Compound; Case; Functional; Remark; Log10 of the uptake rate on Mo(110) over that on SiO2 (250 °C)
clean molybdenum (110) versus OH-terminated amorphous SiO2 (4.1 OH/nm²); "initial uptake of MoO2Cl2 after the inhibitor butylphosphonic acid (100 Pa; a layer with a one-molecule gap in each cell wherever it stays), under 10 Pa of precursor"; transition-state theory on r2SCAN+rVV10 (no better than guessing on published processes); "this method missed its lab check on sticking probabilities; first steps on ideal surfaces, not a film's selectivity; one patch of a glass that a learned potential made; the slab has a lower form; this approach missed its lab check on selectivity; uptake on SiO2 may be too high"; -7.7